HSE06 on r2SCAN geometries predicts that an O atom (bonded to 3 Ga; 2.72 Å from the defect) at an O vacancy (charge +2; the missing O was bonded to 3 Ga; nearest metals Ga at 2.0 Å, Ga at 2.2 Å, Ga at 2.6 Å, Ga at 3.1 Å and Ga at 3.4 Å) in a-Ga2O3 (remark: such values missed their lab check; a learned potential made the glass) has an electric quadrupole coupling constant C_Q of the O-17 nucleus of 7.10 MHz. hybrid DFT (HSE06) gives F on the O site neighboring Hf on the Al site in theta-alumina (charge -1, spin 1/2, on the O site with 3 Al at a mean 1.83 Å and the Al site with 6 O at a mean 1.93 Å, about C1 symmetry, nucleus: Al with 6 O at 1.85 to 1.98 Å, 3.15 Å from the atom with the most spin) (remark: the isotropic part lacks core polarization) a ²⁷Al isotropic hyperfine coupling constant of 29.8 MHz and a ²⁷Al dipolar hyperfine coupling b (A_∥ = a_iso + 2b) of 1.11 MHz. optB88-vdW//rev-vdW-DF2 predicts that the H-transfer step from adsorbed CoH(PF3)3 to the Co(0001) surface, CoH(PF3)3* → Co(PF3)3* + H* (remark: this method puts whole depositions too far uphill; a bond is so stretched that an adsorbate may be little more than its pieces; a ligand is bound by another atom than usual) has a ΔE of reaction with adsorbates at infinite separation of -0.18 eV. HSE06 + one-dimensional multiphonon theory gives Mo on the In site neighboring an In vacancy in bixbyite indium oxide (Ia-3) (on the In site with 6 O neighbours at a mean 2.19 Å and the In site with 6 O neighbours at a mean 2.19 Å, net spin 0 μB at charge +2 and 1 μB at charge +1, in a metastable form at charge +1) (remark: one charge is never the lowest (negative U); other routes probably dominate; such values missed their lab check badly, and real capture can be far faster) a direct multiphonon electron capture cross-section at room temperature, charge state +2 of 6.6e-18 cm², a direct multiphonon electron capture cross-section at 150 K, charge state +2 of 5.6e-18 cm², a direct multiphonon electron capture cross-section at 450 K, charge state +2 of 6.9e-18 cm², a direct multiphonon electron capture coefficient at room temperature for the defect in charge state +2 of 1.7e-10 cm³/s and an E_σ for electron capture near 300 K, initial charge state q = +2 of 0.01 eV. DFT (PBEsol) predicts that the band of the rock of CH3 bonded to three Mo (mixed with the torsion of CH3 bonded to three Mo; the lower in wavenumber of 2 such; one mode per cell) at the reacting site before the step Me* + H* → CH4 (earlier: CH4 dissociates at a bond to H) on clean (110) surface of molybdenum (1.1 nm² cell) (remark: such values missed their lab check in r2SCAN+rVV10) has an ω_harm of 454 cm-1. HISS predicts that Ge dangling bond back-bonded to two Ge and one O near the HfO2/Ge(001) interface (0.4 Å into the Ge from interface 2, the lower (001) face of Ge against HfO2, total charge 0, reaction: Ge• + H2O → Ge-OH + H) (remark: one path at one site in one model; the start was held apart, and is no minimum; the released atom ends up bonded, not free; may include a change elsewhere in the stack; the path dips below its start; not checked against measurements) has an initial-state energy relative to the isolated neutral dangling bond and gas-phase H2O of 0.07 eV. CCSD(T)//ωB97X-D3(BJ) gives the gas-phase dissociative electron attachment e⁻ + ScCl2(NEt2) → ScCl(NEt2) + Cl⁻ (remark: not checked against measurements) a thermochemical onset at 0 K of 1.93 eV. DFT-LDA gives an antiparallel bilayer of CdI2-type ZnBr2 on ZrSe2 midway between AbC AcB and AbC BaC stacking (sites lettered from the bottom, anions in capitals, strained to a common lattice) (remark: not checked against measurements; rough, as the gap is nearly or fully closed) a relative energy ΔE (reference: AbC AcB stacking) of 20.34 meV per unit cell, an interlayer separation measured between the facing planes of atoms of 3.150 Å and a potential step (top vacuum minus bottom vacuum) of 147.3 mV. RPBE//r2SCAN+rVV10 predicts that the reaction Hf* + DME(g) → Hf(DME)* (DME = 1,2-dimethoxyethane) at a top Hf atom (originally bonded to 6 F; already out on the surface, 6.3 Å from its lattice site) on fluorinated (-111) surface of monoclinic HfO2 with 18.3 F atoms per nm² (in a rebuilt form of the surface, 1.31 nm² cell) (remark: not checked against measurements; includes a rearrangement of the surface; the surface has many rebuilt forms, and lower ones may exist; the surface is metastable, as it has a lower form) has a ΔE_rxn for the ligand-uptake step of -0.21 eV. r2SCAN-D4/SMD//B3LYP-D4 with no outer waters and a literature proton hydration energy predicts that H⁺ release from aqueous [Sn(C2HO4)(H2O)3]⁺ with elimination of H2O to form dissolved [Sn(C2O4)(H2O)2] (ligand, in any protonation state: oxalate) (remark: the same calculation in ωB97M-V/SMD missed its lab check; the method's mean absolute error on like measurements is 4.0 log units) has a pK_a at 25 °C of -5.0. r2SCAN on r2SCAN+rVV10 geometries gives the reaction Ge-O + NH3 → Ge-NH2 + H-O of one molecule with one Ge-O bond in amorphous GeO2 (at one 1.76 Å bond picked as typical, with the attacked Ge bonded to O at 1.76, O at 1.76, O at 1.76 and O at 1.77 Å, and the leaving O to 2 Ge at an angle of 126° to the bond) (remark: barely checked against measurements; a learned potential made the glass; probably about 0.2 eV too low, to judge by coupled cluster on molecules; the highest of 2 saddles; includes a lasting rearrangement of the glass; a higher saddle may lie on the way) a barrier height ΔE‡ relative to the infinitely separated molecule and glass of 1.04 eV. DFT (r2SCAN) predicts that an O atom (bonded to 2 In and 2 Zn; 3.64 Å from the defect) at interstitial H (charge +1; as a hydroxyl; nearest metals Ga at 2.5 Å, In at 2.5 Å, Ga at 2.8 Å, Zn at 2.9 Å and In at 2.9 Å) in amorphous 2:1:3 indium-gallium-zinc oxide (remark: not checked against measurements; a learned potential made the glass; without the cell's charged background, about 0.2 eV higher per unit of positive charge; with the core hole its sign may differ) has an initial-state oxygen 1s core-electron binding energy minus its mean value in the film without defects of 0.18 eV and an initial-state O 1s core-level binding energy shift relative to the same atom in the defect-free structure of 0.25 eV. rev-vdW-DF2 predicts that the reaction SiH3N(CH3)2* → N(CH3)2* + SiH3* on Si-terminated NiSi2(111) precovered with 3.5 N(CH3)2 per nm² (1.15 nm² cell) (remark: the layer rearranges into a higher form than its reference, and a lower one may exist) has a d(N–Si) at the transition state for the bond being cleaved of 2.38 Å, an imaginary frequency of the transition state (magnitude, rigid slab) of 253 cm-1, a net adsorbate charge at the transition state from Bader analysis of -0.52 e and a zero-point vibrational energy correction to the forward reaction barrier of 0.03 eV. HSE06 on r2SCAN geometries predicts that an O atom (bonded to 4 In; 3.13 Å from the defect) at an O vacancy holding one H (charge +1; as H on metal; the missing O was bonded to 4 In; nearest metals In at 2.1 Å, In at 2.2 Å, In at 2.3 Å, In at 2.8 Å and In at 3.8 Å) in amorphous In-Ga-Zn oxide (In:Ga:Zn = 4:1:1) (remark: such values missed their lab check; a learned potential made the glass; the sign means little, as η is near 1) has an electric quadrupole coupling constant C_Q of the O-17 nucleus of -2.79 MHz. hybrid DFT (HSE06) predicts that Ti on the Hf site neighboring an interstitial Li atom in monoclinic hafnium oxide (P2_1/c) (charge 0, spin 1/2, about C1 symmetry, nucleus: O with 1 Ti at 2.02 Å and 2 Hf at 2.03 Å, 2.02 Å from the atom with the most spin) has a smallest-magnitude principal value of the ¹⁷O hyperfine tensor of -2.29 MHz, an intermediate-magnitude principal value of the ¹⁷O hyperfine tensor of 4.44 MHz, a principal component of A(¹⁷O) with the largest absolute value of 4.97 MHz and a core spin-polarisation contribution to A_iso(¹⁷O) of 0.42 MHz. rev-vdW-DF2//r2SCAN+rVV10 predicts that a Ge(100)-(2×1) slab with one H per dimer atom, after 1.6 HCl molecules per nm² are adsorbed (1.28 nm² cell) (remark: a rebuilt layer, which a real surface needn't reach; r2SCAN+rVV10 missed its lab check on level shifts) has a surface-modification-induced change in vacuum level relative to the electrostatic potential at the slab center of 0.54 eV. DFT (r2SCAN) predicts that Mn diffusion by exchange with a vacancy in tetragonal Ru2Al3 (I4/mmm) (on Al's site, paired with a vacancy of Al, rich limits set by the pure elements or spontaneous vacancies, ignoring other compounds) (remark: this method missed its lab check; an upper bound; diffusion in real samples may be far faster) has an activation energy for diffusion including vacancy formation in the ruthenium-rich limit of 2.91 eV and an activation energy for diffusion including vacancy formation in the aluminum-rich limit of 4.19 eV. rev-vdW-DF2 gives the reaction N2H4* → NH2NH* + H* on Ru(0001) precovered with 1.3 dmpd per nm² (1.59 nm² cell, dmpd: 2,4-dimethylpentadienyl) a d(N–H) at the transition state for the bond being cleaved of 1.50 Å, an imaginary frequency of the transition state (magnitude, rigid slab) of 1231 cm-1, a net adsorbate charge at the transition state from Bader analysis of -0.21 e and a zero-point vibrational energy correction to the forward reaction barrier of -0.26 eV. DFT (PBEsol) gives the Ca4Hf3O10 member of the Ruddlesden-Popper homologous series ((001) film at +2% biaxial strain, space group P21/c, the ideal Ruddlesden-Popper cell's axes a ≤ b, single domain at 0 K and fixed strain) (remark: not checked against measurements; the Ruddlesden-Popper cell can't hold tilts that may lower it) a through-thickness large-signal dielectric constant κ for a ±1 MV/cm field swing of 21.3, an induced out-of-plane polarisation at a field of 1 MV/cm of 1.80 μC/cm² and an electrostatic energy density stored at 1 MV/cm along the film normal of 0.90 J/cm³. r2SCAN+rVV10 predicts that the reaction Al-O + NH3 → Al-NH2 + H-O of one molecule with one Al-O bond in amorphous LaAlO3 (at one 1.79 Å bond picked as typical, with the attacked Al bonded to 4 O, and the leaving O to 2 Al and 1 La at angles of 93° and 126° to the bond, in the product) (remark: a learned potential made the glass; other bonds change too; the attacked bond doesn't fully break) has a partial charge of the attacked aluminum from Bader analysis of 2.49 e, a Bader charge q(O) of the leaving atom of -1.57 e, a Bader charge q of the N from the incoming molecule of -1.60 e and a net Bader charge on the transferring H of 0.64 e. DFT (PBEsol) predicts that the band of the bend of CH bonded to two C and Ru (the 5th highest in wavenumber of 6 such; 2 modes per cell) at the reacting site after the step RuCp2 → Ru(C5H5)* + C5H5* on bare Ir(111) (1.0 nm² cell) (remark: not checked against measurements; the product may have lower forms) has a surface-normal component of the infrared intensity per cell of 0.1 km/mol. HSE06 on r2SCAN geometries gives an In atom (bonded to 6 O; 2.76 Å from the defect) at an O vacancy holding two H (charge +2; as one H on metal and a hydroxyl; the missing O was bonded to 1 Ga and 2 Zn; nearest metals Ga at 1.9 Å, Zn at 2.0 Å, Zn at 2.5 Å, Ga at 3.3 Å and Zn at 3.4 Å) in amorphous In-Ga-Zn oxide (In:Ga:Zn = 1:1:2) (remark: such values missed their lab check, which had only other elements; a learned potential made the glass) a quadrupole coupling constant C_Q of ¹¹⁵In of -98 MHz. HSE06 ΔSCF on r2SCAN+rVV10 geometries predicts that an O atom (bonded to H and C) of intact adsorbed acetic acid on symmetrically dimerized bare diamond(100)(2×1) surface (coverage 0.99 per nm²) (remark: not checked against measurements; a lower magnetic state wasn't used; at best metastable, as a reacted form is lower) has an O 1s core-electron binding energy shift (ΔCEBE) relative to the O with bonded neighbours H and C in AcOH vapour of -2.50 eV. DFT (r2SCAN) gives Mo3Si (Pm-3n) (Cr3Si-type structure, in tension along [110], other stresses relaxed) (remark: past the first instability in r2SCAN) a separation of the molybdenum–silicon neighbours most extended by the load at 20% applied tensile strain of 3.254 Å, a separation of the molybdenum–silicon neighbours most extended by the load at 22.5% applied tensile strain of 3.319 Å, a separation of the molybdenum–silicon neighbours most extended by the load at 25% applied tensile strain of 3.383 Å, a separation of the molybdenum–silicon neighbours most extended by the load at 27.5% applied tensile strain of 3.448 Å, a separation of the molybdenum–silicon neighbours most extended by the load at 30% applied tensile strain of 3.509 Å and a separation of the molybdenum–silicon neighbours most extended by the load at 32.5% applied tensile strain of 3.567 Å.